Compound	Space group	Method	Remark	Result
TeSe$_{2}$	P2$_{1}$, No. 4	r2SCAN+SOC	The undoped crystal's own electrons and holes change the coefficient by 10 μV/K or more up to 10¹⁸ per cm³ at 900 K, and the second set's often at heavier doping and lower temperature too. Those values hang on the gap, and on giving electrons and holes the same relaxation time. r2SCAN usually makes a gap too narrow. HSE06 gives these bands a gap of 1.25 eV	undoped carriers of each sign (600 K) 1.7e+16 per cm³; undoped carriers of each sign (900 K) 6.4e+17 per cm³
ordered BeSiAs$_{0.5}$P$_{1.5}$	C2, No. 5	r2SCAN+SOC	-	undoped carriers of each sign (600 K) 2.4e+14 per cm³; undoped carriers of each sign (900 K) 3.1e+16 per cm³
BaIn2	Imma	HSE06+SOC	-	undoped carriers of each sign (300 K) 3.4e+20 per cm³; undoped carriers of each sign (600 K) 3.8e+20 per cm³; undoped carriers of each sign (900 K) 4.4e+20 per cm³
tetragonal Mg$_{2}$CoH$_{5}$	-	r2SCAN+SOC	The undoped crystal's own electrons and holes change the coefficient by 10 μV/K or more up to 10¹⁹ per cm³ at 600 K and up to 10²⁰ at 900 K, and the second set's often at heavier doping and lower temperature too. Those values, of which some even have their sign reversed, hang on the gap, and on giving electrons and holes the same relaxation time. r2SCAN usually makes a gap too narrow. HSE06 gives these bands a gap of 1.32 eV	undoped carriers of each sign (300 K) 3e+16 per cm³; undoped carriers of each sign (600 K) 3.6e+18 per cm³; undoped carriers of each sign (900 K) 2.2e+19 per cm³
Ag(C4H4N2)(NO2)	C2/c	r2SCAN+SOC	-	undoped carriers of each sign (900 K) 1.5e+16 per cm³
TlBiS2	R-3m	HSE06+SOC	-	undoped carriers of each sign (300 K) 6.6e+15 per cm³; undoped carriers of each sign (600 K) 3.3e+17 per cm³; undoped carriers of each sign (900 K) 2.1e+18 per cm³
PtSe$_{2}$	R-3m, No. 166	r2SCAN+SOC	The undoped crystal's own electrons and holes change the coefficient by 10 μV/K or more up to 10¹⁹ per cm³ at 600 K and up to 10²⁰ at 900 K, and the second set's often at heavier doping and lower temperature too. Those values, of which some even have their sign reversed, hang on the gap, and on giving electrons and holes the same relaxation time. r2SCAN usually makes a gap too narrow. HSE06 gives these bands a gap of 0.76 eV	undoped carriers of each sign (300 K) 8.8e+15 per cm³; undoped carriers of each sign (600 K) 2.2e+18 per cm³; undoped carriers of each sign (900 K) 1.8e+19 per cm³
Zr$_{2}$NiRuBi$_{2}$	I-42d, No. 122	HSE06+SOC	-	undoped carriers of each sign (600 K) 1e+17 per cm³; undoped carriers of each sign (900 K) 2.1e+18 per cm³
PtOF$_{2}$	Pca2$_{1}$, No. 29	r2SCAN+SOC	The undoped crystal's own electrons and holes change the coefficient by 10 μV/K or more up to 10¹⁸ per cm³ at 600 K and up to 10²⁰ at 900 K, and the second set's often at heavier doping and lower temperature too. Those values, of which some even have their sign reversed, hang on the gap, and on giving electrons and holes the same relaxation time. r2SCAN usually makes a gap too narrow. HSE06 gives these bands a gap of 2.24 eV; The holes are so heavy that they may hop rather than move in bands, which the calculation assumes	undoped carriers of each sign (600 K) 1.5e+17 per cm³; undoped carriers of each sign (900 K) 4.5e+18 per cm³
MoTe$_{2}$	P-6m2, No. 187	HSE06+SOC	-	undoped carriers of each sign (600 K) 9.2e+14 per cm³; undoped carriers of each sign (900 K) 1.1e+17 per cm³
Ag$_{2}$ZnIn$_{2}$S$_{5}$	Cm, No. 8	r2SCAN+SOC	The undoped crystal's own electrons and holes change the coefficient by 10 μV/K or more up to 10¹⁸ per cm³ at 600 K and up to 10¹⁹ at 900 K, and the second set's often at heavier doping and lower temperature too. Those values, of which some even have their sign reversed, hang on the gap, and on giving electrons and holes the same relaxation time. r2SCAN usually makes a gap too narrow. HSE06 gives these bands a gap of 1.25 eV	undoped carriers of each sign (600 K) 7.8e+16 per cm³; undoped carriers of each sign (900 K) 9.9e+17 per cm³
TiP2S6	Fdd2	r2SCAN+SOC	-	undoped carriers of each sign (900 K) 4.3e+16 per cm³
PtP$_{2}$S$_{6}$	C2, No. 5	r2SCAN+SOC	The undoped crystal's own electrons and holes change the coefficient by 10 μV/K or more up to 10¹⁸ per cm³ at 900 K, and the second set's often at heavier doping and lower temperature too. Those values hang on the gap, and on giving electrons and holes the same relaxation time. r2SCAN usually makes a gap too narrow. HSE06 gives these bands a gap of 1.85 eV	undoped carriers of each sign (600 K) 2.1e+15 per cm³; undoped carriers of each sign (900 K) 2.9e+17 per cm³
Ag$_{2}$W$_{2}$O$_{7}$	P-1, No. 2	r2SCAN+SOC	-	undoped carriers of each sign (900 K) 1.1e+16 per cm³
AlTaS$_{4}$	P2/m, No. 10	r2SCAN+SOC	The undoped crystal's own electrons and holes change the coefficient by 10 μV/K or more up to 10¹⁸ per cm³ at 300 K, up to 10²⁰ at 600 K and up to 10²⁰ at 900 K, and the second set's often at heavier doping and lower temperature too. Those values, of which some even have their sign reversed, hang on the gap, and on giving electrons and holes the same relaxation time. r2SCAN usually makes a gap too narrow. HSE06 gives these bands a gap of 0.55 eV	undoped carriers of each sign (300 K) 4.5e+17 per cm³; undoped carriers of each sign (600 K) 1.1e+19 per cm³; undoped carriers of each sign (900 K) 4.5e+19 per cm³
SnO	Pmn2$_{1}$, No. 31	r2SCAN+SOC	-	undoped carriers of each sign (900 K) 3.4e+15 per cm³
LiBa$_{2}$Si$_{3}$	Fddd, No. 70	r2SCAN+SOC	The undoped crystal's own electrons and holes change the coefficient by 10 μV/K or more up to 10¹⁹ per cm³ at 300 K, up to 10²⁰ at 600 K and up to 10²¹ at 900 K, and the second set's often at heavier doping and lower temperature too. Those values, of which some even have their sign reversed, hang on the gap, and on giving electrons and holes the same relaxation time. r2SCAN usually makes a gap too narrow. HSE06 gives these bands a gap of 0.35 eV	undoped carriers of each sign (300 K) 9.8e+17 per cm³; undoped carriers of each sign (600 K) 3e+19 per cm³; undoped carriers of each sign (900 K) 1.2e+20 per cm³
BeGeAsP	I2$_{1}$2$_{1}$2$_{1}$, No. 24	HSE06+SOC	-	undoped carriers of each sign (600 K) 8.4e+13 per cm³; undoped carriers of each sign (900 K) 1.4e+16 per cm³
Mg$_{2}$HgTe$_{3}$	Cc, No. 9	HSE06+SOC	-	undoped carriers of each sign (900 K) 3.7e+14 per cm³
AgP$_{15}$	P-1, No. 2	HSE06+SOC	-	undoped carriers of each sign (900 K) 8.4e+15 per cm³
Ag$_{2}$VO$_{2}$(PO$_{4}$)	C2/m, No. 12	r2SCAN+SOC	The holes are so heavy that they may hop rather than move in bands, which the calculation assumes	undoped carriers of each sign (900 K) 9.5e+15 per cm³
Bi4SnTe7	P-3m1	HSE06+SOC	-	undoped carriers of each sign (300 K) 2.8e+18 per cm³; undoped carriers of each sign (600 K) 1.8e+19 per cm³; undoped carriers of each sign (900 K) 4.6e+19 per cm³
BaAl2Ge2	Pnma	r2SCAN+SOC	The undoped crystal's own electrons and holes change the coefficient by 10 μV/K or more up to 10²⁰ per cm³ at 300 K, up to 10²⁰ at 600 K and up to 10²⁰ at 900 K, and the second set's often at heavier doping and lower temperature too. Those values, of which some even have their sign reversed, hang on the overlap, and on giving electrons and holes the same relaxation time. r2SCAN can close a real gap. HSE06 gives these bands no gap	undoped carriers of each sign (300 K) 5.6e+19 per cm³; undoped carriers of each sign (600 K) 9e+19 per cm³; undoped carriers of each sign (900 K) 1.4e+20 per cm³
Nb$_{2}$O$_{3}$	R-3, No. 148	r2SCAN+SOC	The undoped crystal's own electrons and holes change the coefficient by 10 μV/K or more up to 10¹⁸ per cm³ at 300 K, up to 10²⁰ at 600 K and up to 10²⁰ at 900 K, and the second set's often at heavier doping and lower temperature too. Those values hang on the gap, and on giving electrons and holes the same relaxation time. r2SCAN usually makes a gap too narrow. HSE06 gives these bands a gap of 0.49 eV	undoped carriers of each sign (300 K) 1.8e+18 per cm³; undoped carriers of each sign (600 K) 4.5e+19 per cm³; undoped carriers of each sign (900 K) 1.6e+20 per cm³
ordered CdSn$_{0.5}$Si$_{0.5}$As$_{2}$	I-4, No. 82	r2SCAN+SOC	The undoped crystal's own electrons and holes change the coefficient by 10 μV/K or more up to 10¹⁸ per cm³ at 600 K and up to 10¹⁹ at 900 K, and the second set's often at heavier doping and lower temperature too. Those values hang on the gap, and on giving electrons and holes the same relaxation time. r2SCAN usually makes a gap too narrow. HSE06 gives these bands a gap of 0.89 eV	undoped carriers of each sign (300 K) 5.8e+13 per cm³; undoped carriers of each sign (600 K) 3.9e+16 per cm³; undoped carriers of each sign (900 K) 5e+17 per cm³
CuInSiTe$_{4}$	I-4, No. 82	HSE06+SOC	-	undoped carriers of each sign (900 K) 8e+15 per cm³
SrAl$_{2}$Si$_{2}$	P-3m1, No. 164	HSE06+SOC	-	undoped carriers of each sign (300 K) 4.2e+19 per cm³; undoped carriers of each sign (600 K) 7.1e+19 per cm³; undoped carriers of each sign (900 K) 1.1e+20 per cm³
BaCaSi	P4/nmm, No. 129	r2SCAN+SOC	The undoped crystal's own electrons and holes change the coefficient by 10 μV/K or more up to 10¹⁸ per cm³ at 300 K, up to 10²⁰ at 600 K and up to 10²⁰ at 900 K, and the second set's often at heavier doping and lower temperature too. Those values, of which some even have their sign reversed, hang on the gap, and on giving electrons and holes the same relaxation time. r2SCAN usually makes a gap too narrow. HSE06 gives these bands a gap of 0.44 eV	undoped carriers of each sign (300 K) 2.1e+17 per cm³; undoped carriers of each sign (600 K) 5.2e+18 per cm³; undoped carriers of each sign (900 K) 2.3e+19 per cm³
KSnAs	P63mc	r2SCAN+SOC	The undoped crystal's own electrons and holes change the coefficient by 10 μV/K or more up to 10¹⁸ per cm³ at 900 K, and the second set's often at heavier doping and lower temperature too. Those values hang on the gap, and on giving electrons and holes the same relaxation time. r2SCAN usually makes a gap too narrow. HSE06 gives these bands a gap of 0.87 eV	undoped carriers of each sign (600 K) 1.8e+16 per cm³; undoped carriers of each sign (900 K) 4.8e+17 per cm³
AgAs$_{2}$	P2$_{1}$/c, No. 14	r2SCAN+SOC	The undoped crystal's own electrons and holes change the coefficient by 10 μV/K or more up to 10¹⁸ per cm³ at 600 K and up to 10¹⁹ at 900 K, and the second set's often at heavier doping and lower temperature too. Those values, of which some even have their sign reversed, hang on the gap, and on giving electrons and holes the same relaxation time. r2SCAN usually makes a gap too narrow. HSE06 gives these bands a gap of 0.95 eV	undoped carriers of each sign (300 K) 2.2e+14 per cm³; undoped carriers of each sign (600 K) 2.3e+17 per cm³; undoped carriers of each sign (900 K) 3.7e+18 per cm³
ScSbSe$_{3}$	R3m, No. 160	r2SCAN+SOC	The undoped crystal's own electrons and holes change the coefficient by 10 μV/K or more up to 10¹⁸ per cm³ at 900 K, and the second set's often at heavier doping and lower temperature too. Those values hang on the gap, and on giving electrons and holes the same relaxation time. r2SCAN usually makes a gap too narrow. HSE06 gives these bands a gap of 0.98 eV	undoped carriers of each sign (600 K) 1.6e+16 per cm³; undoped carriers of each sign (900 K) 4.9e+17 per cm³
Ga7AlSb8	F-43m	HSE06+SOC	-	undoped carriers of each sign (600 K) 6.5e+15 per cm³; undoped carriers of each sign (900 K) 2e+17 per cm³